{"formula": "N1 Ti1", "xc": "r2SCAN", "harmonic vibrational heat capacity per unit volume at 298 K calculated with r2SCAN [MJ/(m³·K)]": 3.21}